Simulation summary

| Compound | Symmetry | System | Theory | DOS near EF (about ±0.2 eV) [states/eV per atom] |
|---|---|---|---|---|
| Au2GeSb | #166 | (11-20)-oriented surface, slab thickness = 4.0 Å | DFT-LDA | 0.427 |